Simulation summary

non-crystalline InGaZnO$_{4}$, Ga atom (with a share of the trapped electrons; neighbours O at 1.85, 1.88 and 1.89 Å; nearest metal Zn at 2.48 Å; 1.71 Å from the defect) at an O vacancy (charge 0; the missing O was bonded to 1 Ga and 2 Zn; nearest metals Zn at 1.6 Å, Ga at 1.7 Å, Zn at 1.8 Å, Zn at 2.7 Å and Zn at 3.3 Å) / LAK on r2SCAN geometries (remark: such values missed their lab check; a learned potential made the glass; the sign means little, as η is near 1) / ⁷¹Ga quadrupolar coupling constant C_Q: -12.8 MHz / asymmetry parameter η of the electric field gradient tensor: 0.86